{"compound": "Ag2IF·H2O", "space_group": "P21", "method": "DFT (r2SCAN)", "n (E ∥ z)": 1.891, "n (E ∥ a)": 2.223, "refractive index n_b (E ∥ b)": 2.269}
{"compound": "Ba3MnSb2O9", "space_group": "C2/c", "method": "r²SCAN+U", "average on-site force constant of Ba [N/m]": 84, "average on-site force constant of Mn [N/m]": 144, "average on-site force constant of Sb [N/m]": 608, "average on-site force constant of O [N/m]": 176}
{"compound": "FeSn2F11", "space_group": "Ibam", "method": "r²SCAN+U", "remark": "has imaginary modes", "maximum imaginary frequency in the phonon spectrum (given as negative) [cm⁻¹]": -127, "max. phonon frequency [cm⁻¹]": 698, "highest LO phonon frequency at Γ [cm⁻¹]": 698}
{"compound": "Aurivillius-phase BaBi2Ta2O9", "space_group": "I4/mmm", "system": "hole transport", "method": "r²SCAN + SOC", "600 K Seebeck coefficient when doped to 1e+18 carriers per cubic centimeter [μV K⁻¹]": 735, "600 K Seebeck coefficient when doped to 1e+19 carriers per cubic centimeter [μV K⁻¹]": 536, "600 K Seebeck coefficient when doped to 1e+20 carriers per cubic centimeter [μV K⁻¹]": 340, "600 K Seebeck coefficient when doped to 1e+21 carriers per cubic centimeter [μV K⁻¹]": 153}